Calculations on an N atom (in C12H33HfN4; bonded to H, 2 C and Hf) of reacted Hf(NEtMe)4 (turned into C12H33HfN4 (with H from the slab, on Ga and O)) on InGaZnO4 (amorphous, 6.9 surface OH per nm²) (coverage 0.43 per nm²) with HSE06 ΔSCF on r2SCAN+rVV10 geometries (remark: not checked against measurements; one small patch, and a learned potential made the glass; the surface is metastable, as it has a lower form; other products may be lower) yield a N 1s core-level shift relative to N bonded to 2 C and one Hf in gas-phase Hf(NEtMe)4 of 1.70 eV.

With PBEsol ΔSCF on r2SCAN geometries, we obtain for a pair made of a C-on-B substitution and a Si-on-B substitution (CB–SiB) in h-boron nitride in P63/mmc (at the measured lattice, charge 0, atom: N with 1 C at 1.33 Å, 1 B at 1.47 Å and 1 Si at 1.82 Å, 1.3 Å from the defect) (remark: such values missed their lab check) a N 1s binding energy shift with respect to the pristine bulk of 0.61 eV.

With PBEsol ΔSCF on r2SCAN+rVV10 geometries, we obtain for an N atom (bonded to 2 C and Hf, and to Si of the surface) of intact adsorbed HfCp(NMe2)3 on F–Si(100)(2×1) with one Si–F bond per dimer atom (coverage 0.85 per nm²) (remark: not checked against measurements; partly dissociated, with a bond stretched by over 18%; at best metastable, as a reacted form is lower) a N 1s core-level shift (CLS) vs. N bonded to 2 C and Hf in gas-phase CpHf(NMe2)3, averaged over 3 such atoms of 1.93 eV.

With PBEsol ΔSCF on r2SCAN geometries, we obtain for Cd on Ga's site next to interstitial Ga in wurtzite GaN in P63mc (charge 0, atom: N with 3 Ga at 1.90 Å and 1 Cd at 2.12 Å, 2.1 Å from the defect) (remark: such values missed their lab check) a N 1s binding energy shift with respect to the pristine bulk of -0.47 eV.

With PBEsol ΔSCF on r2SCAN+rVV10 geometries, we obtain for an N atom (in C8H24MoN4; bonded to 2 C and Mo, and to Si of the surface) of reacted Mo(NMe2)4 (inserted into a surface Si-O bond) on am-SiO2 with a surface F concentration of 4.1 at./nm² (coverage 0.69 per nm²) (remark: not checked against measurements; one small patch, and a learned potential made the glass; the surface is metastable, as it has a lower form; other products may be lower) a N 1s XPS binding-energy shift relative to N bonded to 2 C and Mo in gaseous tetrakis(dimethylamino)molybdenum of 1.86 eV.

With PBEsol ΔSCF on r2SCAN+rVV10 geometries, we obtain for an N atom (in C9H17N2Zr; bonded to 2 C and Zr, and to Hf of the surface; one of 2 alike) of the adsorbed product of the step O-H* + ZrCp(NMe2)3 → O-Zr(C5H5)(NMe2)2* + HNMe2 on hydroxylated monoclinic HfO2(001) surface (7.6 bridging OH/nm²) (coverage 0.95 per nm²) (remark: not checked against measurements; the product may have lower forms) a nitrogen 1s core-level binding-energy shift relative to gas-phase CpZr(NMe2)3 N bonded to 2 C and Zr, averaged over 3 atoms of -0.10 eV.

With HSE06 ΔSCF on r2SCAN geometries, we obtain for a pair made of a Be-on-Al substitution and the N vacancy (BeAl–VN) in aluminum nitride (charge +2, atom: N with 1 Be at 1.70 Å and 3 Al at 1.87 to 1.90 Å, 1.7 Å from the defect) (remark: such values missed their lab check) a N 1s binding energy shift with respect to the pristine bulk of 0.64 eV.

Calculations on an N atom (bonded to 1 Al at 1.91 Å and 3 Ga at 1.94 to 1.96 Å; 3.2 Å from the defect's centre; 4.1 Å into the Al0.25Ga0.75N from the interface at the N face (000-1) of GaN) at an N vacancy (charge +1; 4.1 Å into the Al0.25Ga0.75N from the interface at the N face (000-1) of GaN) in a stack of Al0.25Ga0.75N coherently grown on (0001)-oriented GaN with PBEsol ΔSCF on HSE06 geometries (remark: atoms' shifts narrowly missed their lab check; one small model of the interface; the alloy is an ordered stand-in; includes this model's interface dipole) yield a shift in the nitrogen 1s core-electron binding energy from its mean inside the pristine GaN of 0.28 eV, an initial-state contribution to the N 1s core-level shift relative to the mean line position inside defect-free GaN of 0.25 eV and a N 1s final-state shift vs. the average peak position in the interior of the pristine GaN of 0.03 eV.